Simulation summary

According to SevenNet-0 (machine-learned potential), Pb4S2SeTe in I-4m2 (at 1.5 GPa) has a mean atomic volume of 29.1 Å³/atom.
According to PET-OMat-S (machine-learned potential), Sr2Cd3O5 in #71 has a mean atomic volume of 15.9 Å³/atom.
At the PBEsol level, Gd4P3Sb in #65 shows a mean atomic volume of 24.2 Å³/atom.
According to LDA, Mg3CdTeS3 in #160 has a mean atomic volume of 25.0 Å³/atom.
According to PBEsol, molybdenum diphosphide in #12 has a mean atomic volume of 14.3 Å³/atom.
According to SCAN+rVV10, AlPbP in #160 has a mean atomic volume of 25.3 Å³/atom.
At the MACE-MPA-0 (machine-learned potential) level, Al2ZrO5 in Cmcm (-1% biaxial strain in the (001) plane) shows a mean atomic volume of 11.5 Å³/atom.
At the r²SCAN level, Ba3PtO4 in #139 (-1% biaxial strain in the (001) plane) shows a mean atomic volume of 17.9 Å³/atom.